Within DFT-PBEsol, Ga2Hf5N3 in R-3m (compare: mixture) is found to have a GGA-PBEsol bandgap Eg of 0.00 eV.
Hf4PdC3 in No. 166 (compare: mixture) was studied in DFT-PBEsol, where its GGA-PBEsol bandgap Eg equals 0.00 eV.
Within DFT-PBEsol, Sc2O in No. 141 (compare: mixture) is found to have a GGA-PBEsol bandgap Eg of 0.00 eV.
Rb2Mn3Te4 in Ibam (compare: mixture) was studied in DFT-PBEsol, where its GGA-PBEsol bandgap Eg equals 1.00 eV.
Zr4SiC3 in No. 194 (compare: mixture) was studied in DFT-PBEsol, where its GGA-PBEsol bandgap Eg equals 0.00 eV.